First-principles data

formula	space group	theory	result
silver tantalum vanadium sulfide Ag₂TaV₂S₆	P1̄	r²SCAN	B0 57 GPa
barium rhodium nitride BaRhN	P4₂/mmc	r²SCAN	real part of the dielectric function at 633 nm 0.44; Im(ε) at 633 nm 4.7
nickel titanium tantalum oxide NiTiTaO₆	P4₂nm	r²SCAN+U	absolute local spin moment on Ni including SOC 1.05 μB
C₁₃H₁₀Cl₂O₃	P1̄	r²SCAN+rVV10	volume 10.5 Å^3/atom
gallium tin oxide Ga₂SnO₄	Ama2	r²SCAN shifted to the HSE06 gap	refractive index along the a axis at 589 nm 2.00; nb(589 nm) 1.97; nc(589 nm) 2.05
Hf-Ir-Pt compound HfIr₂Pt	P4/mmm	r²SCAN	L* value 73; a* value 7; CIELAB b* -5; CIELAB chroma C* 9
C₈H₁₀N₈O₂	P2₁/c	r²SCAN+rVV10	m*_DOS (electrons) 7.4 m_e; CB effective density of states at room temperature 5.1e+20 cm^-3; energy separation between the two lowest conduction bands 0.00 eV; mh* 3.9 m_e; m*_DOS,h 3.4 m_e; valence-band effective DOS at room temperature 1.5e+20 cm^-3
yttrium monobromide (YBr)	R3̄m	r²SCAN+rVV10	electron effective mass m* 4.00 m_e
Ba-Ni-Cu compound Ba₂NiCu₂	R3̄m	r²SCAN+rVV10	shortest Ni–Cu distance 2.45 Å; shortest Ba–Cu distance 2.96 Å
platinum boride Pt₂B	Pnma	r²SCAN	resistivity–mean free path product along the worst axis 15.7 ×10⁻¹⁶ Ω m²
Ti2Co2PdAl5	P4/mbm	r²SCAN	L* value 78; a* value 0.00; CIELAB b* 7; CIELAB chroma C* 7
V-Fe-Ni-Ga compound VFeNiGa	I4̄m2	r²SCAN	real part of the dielectric function at 633 nm 7.0; Im(ε) at 633 nm 29
Mg-Ga-Sn compound Mg₆Ga₅Sn	Immm	r²SCAN	reflectivity for light of wavelength 450 nm 76 %; reflectivity for light of wavelength 550 nm 70 %; reflectivity for light of wavelength 633 nm 77 %; reflectivity for light of wavelength 650 nm 76 %
thallium indium uranium iodide Tl₂InUI₆	R3	r²SCAN+U	valence-band effective DOS at room temperature 6.2e+19 cm^-3; valence-band separation Ev1 − Ev2 within the VBM spin channel 0.04 eV; energy distance to the opposite-spin VBM 0.67 eV
C₂₆H₃₆N₂O₁₀Zn	C2	r²SCAN+rVV10	EFG Vzz (N) -8.96 ×10²¹ V/m²; asymmetry parameter of the electric field gradient at N 0.29; N NQCC (absolute value) 4.43 MHz; highest NQR transition frequency for N 3.64 MHz; EFG Vzz (Zn) -6.20 ×10²¹ V/m²; asymmetry parameter of the electric field gradient at Zn 0.84
Y-Mn-Fe compound YMnFe	Imma	r²SCAN	resistivity–mean free path product along the worst axis 31.2 ×10⁻¹⁶ Ω m²